First-principles data

crystal	space group	case	theory	mean outward shift of the defect site's first shell of neighbours [Å]	largest shift of a host atom [Å]
NiO₂F	C222₁	neutral vacancy on the F sublattice, 32-atom host supercell	r²SCAN	0.006	0.234